First-principles data

| compound | case | functional | remark | result |
|---|---|---|---|---|
| CoSi thermal ALD on Co/Si-terminated CoSi(100) using sequential pulses of CoCl2(TMEDA), SiH4 and H2 | doses: 10 Pa for 2 s then 100 Pa for 10 s then 100 Pa for 10 s, with 5 s purges, tmeda: tetramethylethylenediamine | a mean-field microkinetic model on RPBE//rev-vdW-DF2 (worse than guessing on published processes) | this model missed its lab check; growth from the precursor alone may be false; the precursor already loosens a ligand as it lands; the model has no sink for the precursor's carbon, so any that stays limits growth; some by-products' volatility is assumed; self-limited growth, off the film's composition | net Co atom uptake per ALD cycle at 100 °C 7.2 atoms/nm²; net Si atom uptake per ALD cycle at 100 °C 14 atoms/nm² |
| thermal ALD of CoSi2 on Si-terminated CoSi2(111) from Co(EtCp)2, then SiH2Cl2 | doses: 10 Pa for 2 s then 100 Pa for 10 s, with 5 s purges | a mean-field microkinetic model on RPBE//rev-vdW-DF2 (worse than guessing on published processes) | this model missed its lab check; growth from the precursor alone may be false; the model has no sink for the precursor's carbon, so any that stays limits growth; no growth of CoSi2; that may be false, as this functional puts deposition too far uphill | net Co atom uptake per ALD cycle at 100 °C 0.00 atoms/nm²; net Si atom uptake per ALD cycle at 100 °C 0.00 atoms/nm²; net Co atom uptake per ALD cycle at 200 °C 0.00 atoms/nm²; net Si atom uptake per ALD cycle at 200 °C 0.00 atoms/nm²; net Co atom uptake per ALD cycle at 300 °C 0.00 atoms/nm²; net Si atom uptake per ALD cycle at 300 °C 0.00 atoms/nm² |